Simulation summary

epsilon-Ag3Sn [Pmmn], +0.75% uniaxial strain along [010] | r2SCAN+SOC | average DOS within approximately ±0.2 eV of the Fermi level: 0.250 states/eV per atom | energy difference ΔE with respect to the unstrained lattice: 0.292 meV/atom | σ (uniaxial, tension positive): 0.513 GPa
paraelectric BaAl<sub>2</sub>O<sub>4</sub>, uniaxial strain ε = +1.5% along [1-100] | PET-MAD-S 1.6+D3(BJ) (machine-learned potential) | energy difference ΔE with respect to the unstrained lattice: 1.140 meV/atom | σ (uniaxial, tension positive): 1.649 GPa
ordered AlP<sub>0.75</sub>As<sub>0.25</sub> [No. 115], uniaxial strain ε = -1.6% along [100] | revTPSS | energy difference ΔE with respect to the unstrained lattice: 2.115 meV/atom | σ (uniaxial, tension positive): -1.997 GPa
Na<sub>2</sub>Pt<sub>3</sub>Te<sub>4</sub> [No. 69] | SCAN (remark: doubtful: it includes the strain energy of another functional's geometry) | formation energy: -0.57 eV atom⁻¹
Y<sub>2</sub>Sc [No. 63] | MACE-MPA-0 (machine-learned potential) | cell volume per atom: 29.9 Å^3/atom
PbSnS<sub>2</sub> [No. 160] | HSE06 | lowest zone-centre optic mode frequency (negative when imaginary): 41.46 1/cm
Ir2InSn [P4/mmm] | HSE06 | formation energy: -0.17 eV atom⁻¹
AgInGeTe<sub>4</sub> [No. 82] | PBEsol+D3 (remark: doubtful: the gap is so narrow that the bands may be inverted) | hole effective mass (harmonic mean over directions): 0.093 m₀